Calculated properties

* Mg2Sn2As3 (R3m): PBEsol (remark: doubtful: it includes the strain energy of another functional's geometry) energy of formation -0.22 eV/atom
* Ni2RhTe4 (C2/m, No. 12): PBEsol density of states within about 0.4 eV of the Fermi level 0.587 states/eV per atom, energy of mixing from Rh3Te4 and Ni3Te4 in the C2/m structure -2.120 meV/atom
* (10-10) hcp Zn surface, thickness t = 13.7 Å: PET-OMat-S (machine-learned potential) surface energy 0.57 J/m2; vs measured: Zn (P63/mmc): mean surface energy = 0.83 J/m² (at melting point)
* Sb4SSe3Te2 (Cm, No. 8), 2D sheet, 2-layer stack: LDA theoretical smallest direct gap 0.424 eV